First-principles data

According to DFT (r2SCAN), oxygen vacancy with 2 incorporated hydrogen atoms near the interface of amorphous ZrO2 on amorphous SiO2 (0.3 Å into the amorphous ZrO2 from interface 1) (remark: one site in one model; the passivant doesn't stay bonded at the defect; a nearby site is lower; a lower state of another sort isn't counted; an unsure charge correction; the same calculation in HSE06 missed its lab check) has a +4/+2 trap level above the valence band edge of amorphous ZrO2 of 1.98 eV.